{"formula": "gas-phase reaction TaCl4(OMe) → TaHCl4 + HCHO", "xc": "ωB97M-V//PBE0-D3(BJ)", "remark": "not checked against measurements", "reaction enthalpy at 298 K [kJ/mol]": 235.5, "Gibbs energy of reaction at 298 K and 1 bar [kJ/mol]": 190, "Gibbs energy of reaction at 500 K and 1 bar [kJ/mol]": 157, "Gibbs energy of reaction at 700 K and 1 bar [kJ/mol]": 124}
{"formula": "clean Ge(001)-(2×1) surface, εxx = εyy = −1.5%", "case": "reaction Si2H6(g) → SiH3* + SiH3* (dissociative adsorption; the two halves go to the two atoms of one dimer) at whichever two nearby dimer atoms give the lowest path (bare Ge and bare Ge), surface supercell of 2.48 nm²", "xc": "r2SCAN+rVV10", "length of the new Si-Ge bond in the product (shorter of two) [Å]": 2.37, "length of the new Si-Ge bond in the product (longer of two) [Å]": 2.38}
{"formula": "Si(111), Cl-capped at every top Si atom, with F in place of 7.8 Cl per nm²", "case": "reaction Cl(surface) + HF(g) → F(surface) + HCl(g), cell area 1.15 nm²", "xc": "rev-vdW-DF2//r2SCAN+rVV10", "remark": "r2SCAN+rVV10 missed its lab check on metals", "mean reaction energy (from zero up to this coverage) [eV]": -0.12, "mean reaction energy (from 5.2 per nm² up to this coverage) [eV]": -0.11}
{"formula": "Cr_ad on free-standing ML h-BN", "xc": "r2SCAN+rVV10", "remark": "the electrons may not be bound; the conduction band edge is a weakly bound state; such values missed their lab check", "transition level below conduction band (0/-1) [eV]": -0.05}
{"formula": "gas-phase dissociative ionization e⁻ + Ir(allyl)(CO)2 → Ir(allyl)(CO) + CO⁺ + 2 e⁻", "xc": "B2GP-PLYP-D3(BJ)//ωB97X-D3(BJ)", "remark": "not checked against measurements", "thermochemical threshold energy at 0 K [eV]": 16.64}
{"formula": "Hf(NMe2)4 adsorbed on hydroxylated hexagonal La2O3(0001), with 10.0 OH per nm²", "case": "associative (non-dissociative) adsorption at 0.83 nm⁻²", "xc": "r2SCAN+rVV10", "remark": "one of several forms of this termination; the surface is metastable, as it has a lower form", "deformation energy of the surface [eV]": 1.19, "deformation energy of the adsorbate [eV]": 2.76, "interaction energy of the deformed adsorbate and surface [eV]": -6.09, "nonlocal dispersion term of the adsorption energy [eV]": -0.93}
{"formula": "bare W(110)", "case": "reaction HfI4 → HfI3* + I* at a full inhibitor layer of butanal (bound by butanal → C4H7O* + ½ H2; 4.0 per nm²), 1.48 nm² cell", "xc": "optB88-vdW//r2SCAN+rVV10", "remark": "not checked against measurements; from a constrained structure, not a true saddle; the inhibitors move aside, over an unknown barrier", "transition-state energy (relative to the separated reactants) [eV]": 1.77, "activation barrier (from the adsorbed state) [eV]": 2.29, "shift of the transition-state energy by the inhibitor (inhibited less uninhibited surface, each at its best site) [eV]": 6.24}
{"formula": "gas-phase reaction Si(OiPr)4 + H2S → Si(OiPr)3(SH) + iPrOH", "xc": "r2SCAN-D4//PBE0-D3(BJ)", "remark": "not checked against measurements; the barrier from the reactants' complex may be much higher", "activation enthalpy at 298 K (one step, from separated reactants) [kJ/mol]": 112.7}
{"formula": "bare GaP(110)", "case": "recoil ejection of P from the surface, kick along the outward normal to the P atom, which has 3 P-Ga bonds to the surface and lies 0.01 Å below the highest atom, 1.25 nm² cell at 0 K", "xc": "r2SCAN meta-GGA", "mean length of its P-Ga bonds to the surface (before the kick) [Å]": 2.33, "Bader charge of the kicked P (before the kick) [e]": -0.76, "mean Bader charge of the Ga bonded to it (before the kick) [e]": 0.81}
{"formula": "reaction Al(acac)* → Al* + acac* on Al-terminated θ-CuAl2(001)", "case": "acac: acetylacetonate", "xc": "r2SCAN+rVV10//rev-vdW-DF2", "remark": "this method puts whole depositions too far uphill; the surface itself rearranges", "reaction energy (each species adsorbed separately) [eV]": -0.44}
{"formula": "Mo(PF3)6 adsorbed on Si-terminated Mo3Si(110)", "xc": "rev-vdW-DF2", "remark": "this method missed its lab check", "adsorption energy (negative if bound) [eV]": -0.48, "formation energy (against Mo(s), HF(g), PH3(g) and H2(g)) [eV]": -11.94}
{"formula": "removal of one chlorine atom from an isolated YCl2(NCO) molecule to leave YCl(NCO)", "xc": "r2SCAN-D4//ωB97X-D3(BJ)", "remark": "not checked against measurements", "bond dissociation energy at 0 K [eV]": 5.31}
{"formula": "the gas-phase dissociation RhH(chd) → Rh(chd) + H", "case": "chd: 1,3-cyclohexadiene", "xc": "PBE0-D3(BJ)//ωB97X-D3(BJ)", "remark": "not checked against measurements", "bond dissociation energy at 0 K [eV]": 2.91}
{"formula": "ZnInGaO4", "sg": "R3m", "case": "Mg on In's site, ordered model, charge -1, no free-carrier scattering, 1e20 defects/cm³", "xc": "HSE06 (partly with r2SCAN force constants) + T-matrix and Boltzmann transport", "remark": "the same calculation in r2SCAN missed its lab check on dopants that give free carriers; the defect's scattering is probably a little low; the real, disordered material conducts heat much less well", "mean phonon-defect scattering rate (0.5 THz) [ns⁻¹]": 0.014, "mean phonon-defect scattering rate (1 THz) [ns⁻¹]": 0.21, "mean phonon-defect scattering rate (1.5 THz) [ns⁻¹]": 0.97, "mean phonon-defect scattering rate (2 THz) [ns⁻¹]": 2.3, "mean phonon-defect scattering rate (3 THz) [ns⁻¹]": 26, "mean phonon-defect scattering rate (4 THz) [ns⁻¹]": 35}
{"formula": "wurtzite beryllia", "sg": "P63mc", "case": "O-site S", "xc": "DD-RSH-CAM", "remark": "a further charge may be stable", "lowest stable charge [e]": -2}
{"formula": "gas-phase dissociative electron attachment e⁻ + PH(OMe) → P(OMe)⁻ + H", "xc": "CCSD(T)//ωB97X-D3(BJ)", "remark": "not checked against measurements", "thermochemical threshold energy at 0 K [eV]": 2.44}